Task: estimate the GGA-PBEsol result for Sc₃Rh₂PdGa₃ (space group P6̄2m) (remark: without LO-TO splitting).
Answer: ω_max(Γ) 242 cm⁻¹

Task: estimate the GGA-PBEsol result for MgZnSe2 (space group Pmn21) (remark: without LO-TO splitting).
Answer: ω_max(Γ) 303 cm⁻¹

Task: estimate the GGA-PBEsol result for Ni₂SnAs (space group Pmmn) (remark: without LO-TO splitting).
Answer: ω_max(Γ) 298 cm⁻¹

Task: estimate the GGA-PBEsol result for MgNi₂P₂ (space group I4/mmm) (remark: without LO-TO splitting).
Answer: ω_max(Γ) 490 cm⁻¹

Task: estimate the SevenNet-0 (machine-learned potential) result for PdNi₃In₆ (space group P3m1) (remark: without LO-TO splitting).
Answer: ω_max(Γ) 187 cm⁻¹

Q: What does GGA-PBEsol give for TiMo₂Ga₂ (space group P4/mbm) (remark: without LO-TO splitting)?
A: The ω_max(Γ) is 332 cm⁻¹.

Task: estimate the EAM (force field) result for Ti₃MoCo₂ (space group P4/mmm) (remark: without LO-TO splitting).
Answer: ω_max(Γ) 267 cm⁻¹

Task: estimate the GGA-PBEsol result for TiNi4 (space group I4/m) (remark: without LO-TO splitting).
Answer: ω_max(Γ) 261 cm⁻¹